First-principles data

| crystal | symmetry | case | theory | remark | result |
|---|---|---|---|---|---|
| Zr3CuAl3Sn2 | P-62m | - | PBEsol | - | atomic volume 18.6 Å³/atom |
| MgY4Ga3 | P4/mmm | - | r2SCAN | - | ΔH_f -0.54 eV per atom |
| Mg4Cd2TeSe5 | P1 | -2% [001] uniaxial strain | r2SCAN | - | strain energy 1.592 meV/atom; σ (uniaxial, tension positive) -0.882 GPa |
| Sc3Zr2TiCo6 | Cmmm | +1.2% equibiaxial strain in (001) | r2SCAN | doubtful | lattice parameter a 4.489 angstrom; unit-cell edge length b 13.47 angstrom; c-axis lattice parameter 6.274 angstrom; mass density 6.291 g cm⁻³; average nearest-neighbor distance 2.685 angstrom; minimum first-shell distance around Ti 2.655 angstrom |